According to r²SCAN, CoGaB (Immm) has an atomic volume of 11.3 Å3/atom.

At the r2SCAN+rVV10, harmonic level, monoclinic YTiNbMo₂O₁₂ (No. 8) shows a lowest zone-centre optical mode frequency calculated with r2SCAN (negative if imaginary) of 59 cm⁻¹, a largest vibrational wavenumber at the Brillouin-zone centre (r2SCAN, LO shift omitted) of 1053 cm⁻¹, a lowest r2SCAN phonon frequency at zone-boundary points q = G/2 (negative if imaginary) of 24 cm⁻¹, a frequency of the most unstable phonon mode from r2SCAN (negative, or 0 if all modes are stable) of 0 cm⁻¹, a highest lattice vibrational frequency from the r2SCAN meta-GGA of 1062 cm⁻¹ and a mean vibrational frequency from the r²SCAN functional of 393 cm⁻¹.